Simulation summary

According to r2SCAN, Ta substituting for Nb in Nb2Cr3Fe [R-3m] (1 in 8) has a substitution energy of -0.22 eV.
At the PBEsol level, cadmium replacing bismuth (Cd$_\text{Bi}$) in Sc$_4$GeCBi [P2$_1$/m] (sublattice concentration 1/4) shows a substitution energy of 1.33 eV.
According to PBEsol, the (100) face of ScHfTi$_2$Sb$_2$ [I4mm] (5.9 Å slab) has a specific surface energy of 1.74 J m-2.
At the LDA level, germanium replacing phosphorus (Ge$_\text{P}$) (next to 4 Al) in In$_3$Al$_3$N$_4$P$_2$ [P1] (sublattice concentration 1/4) (remark: doubtful) shows a total spin moment per cell of 0.196 μ_B and a maximum site-projected spin moment of 0.084 μ_B.
At the r2SCAN+rVV10 level, TaRuFeAl [F$\bar{4}$3m] shows a directional harmonic mean hole mass ⟨1/m$_h$*⟩⁻¹ of 0.397 m0.
According to SOGGA, BaSrSnTe$_3$ [C2] (remark: doubtful: it includes the strain energy of another functional's geometry) has an energy of mixing ΔE$_{mix}$ (reference states: Ba$_2$SnTe$_3$ and Sr$_2$SnTe$_3$, both in space group C2/c) of 9.649 meV per atom.
At the r2SCAN+SOC level, the (110) face of Sr$_4$Mg$_5$La [P4/mmm] (11.5 Å slab) (remark: doubtful: it includes the strain energy of another functional's geometry) shows a specific surface energy of 0.56 J m-2.
At the r2SCAN level, the (11$\bar{2}$0) face of NiCuSn$_6$ [R$\bar{3}$] (9.3 Å slab) (remark: doubtful) shows a density of states within about 0.2 eV of the Fermi energy of 0.327 states/eV per atom.